Computed values

Formula, Space group, System, Theory, Remark, Result, expt.
BaSrTi2O6, I4mm, -, HSE06 hybrid DFT, -, calculated band-gap energy 3.3 eV, "Ba0.5Sr0.5TiO3 (alloy, Pm-3m): optical gap = 3.05 eV (film, spin-coated at 5500 rpm on Si, annealed at 850 C, Tauc plot from reflectance)"
NbTe4W, No. 8, -, r2SCAN meta-GGA, doubtful: it includes the strain energy of another functional's geometry, enthalpy of formation -0.3 eV/atom, -
NbSe2, No. 194, -, DFT-LDA, -, electronic density of states near the Fermi level (within about 0.2 eV) 0.852 states/eV per atom, -
Mn2NiAuSb2, R3m, "neutral Sb-on-Au antisite, 24-atom cell", GGA-PBEsol, -, electronic density of states near the Fermi level (within about 0.4 eV) 0.481 states/eV per atom; spin polarization near E_F -10.00 %; net spin magnetization integrated over the cell 32.94 μB; highest spin moment of any atom 3.758 μB, -
LaOs2Si2, I4/mmm, "(100) surface, 8.4 Å film", BLYP, -, work function Φ 3.9 eV, -
ordered HgS0.5Se0.25Te0.25 (010) surface, No. 8, 10.8 Å thick film, DFT-LDA, -, E_vac − E_CBM 4.6 eV, -
GeN4O2Si2Ti, No. 1, -, GGA-PBE, -, enthalpy of formation -1.4 eV/atom, -
Al2GaN7Sc4, No. 107, "substitutional carbon on the nitrogen site (site 7 of 7), 14.3% C doping", GGA-PBE, doubtful, net spin magnetization integrated over the cell 0.315 μB; highest spin moment of any atom 0.096 μB, -